Computed values

Ga4Al3In3P4Sb6 (Cm); GW (G₀W₀@r2SCAN); calculated band gap 0.74 eV
CoNiCuAl3 (P4mm), (110) surface, 6.1 Å film; DFT-r2SCAN; magnetic moment 0.13 μ_B/atom
Ca4Au3Bi (R-3m); DFT-r2SCAN; C33 42.51 GPa; C44 22.70 GPa; Hill-averaged Poisson ratio 0.294; speed of sound (longitudinal, polycrystalline) 2.978 km s⁻¹; isotropic aggregate VS 1.610 km s⁻¹; elastic Debye temperature θD 180.6 K
Y2ScGaN4 (C2/m), neutral Sc-on-Ga antisite, 32-atom cell, chemical potentials of the pure elements; PET-OMat-S (machine-learned potential); formation energy -4.02 eV
La4AuAg2Ga (R-3m), (11-20) surface, 7.9 Å film; DFT-r2SCAN; work function φ 3.10 eV
Sc5AsSe5 (C2/m), (100) surface plane, 5.7 Å thick; DFT-r2SCAN; N(E) within ~0.2 eV of EF 0.413 states/eV per atom
Sc3C2Sb (P63/mmc), neutral vacancy on the C sublattice, 36-atom cell, chemical potentials of the pure elements; r2SCAN+rVV10; formation energy 0.05 eV
Pd2GeSi (P4mm), (110) surface plane, 9.6 Å thick; DFT-HSE06 (remark: doubtful: it includes the strain energy of another functional's geometry); E_surf 0.73 J/m^2
NiTeO4 (Imma); DFT-PBEsol (remark: not the ground state); volume per atom 12.9 Å^3/atom
MnRu2As (Fm-3m), (110) surface plane, 8.4 Å thick; DFT-PBEsol; magnetic moment 0.80 μ_B/atom
ZrWMoN2 (Cc), (010) surface plane, 7.8 Å thick; DFT-PBEsol; N(E) within ~0.2 eV of EF 0.530 states/eV per atom
Li2CdSiS4 (I-4); DFT-PBEsol; bulk modulus B0 43 GPa
Zn4Ga6AlIn5 (C2/m); DFT-PBEsol; ΔEf 0.09 eV per atom
Sr2LaMn2O7 (I4mm), neutral vacancy on the O sublattice (site 4 of 5), supercell of 48 atoms; DFT-r2SCAN; N(E) within ~0.4 eV of EF 0.100 states/eV per atom; spin polarization near the Fermi level 99.47 %; total magnetic moment per cell 30 μB; largest on-site spin moment 3.315 μB
TiNbIr2Co2 (Amm2); SOGGA; calculated band gap 0.00 eV
Y2PdGe2 (P4/mbm), neutral vacancy on the Y sublattice, 30-atom cell, chemical potentials of the pure elements; DFT-HSE06 (remark: doubtful: it includes the strain energy of another functional's geometry); formation energy 3.36 eV